O4SeZn (Pnma); HSE; computed direct band gap: 4.55 eV; computed band gap in the presence of spin-orbit coupling: 4.52 eV
Ba2PtZn (R3m); r2SCAN+rVV10; atomic volume: 37 Å3/atom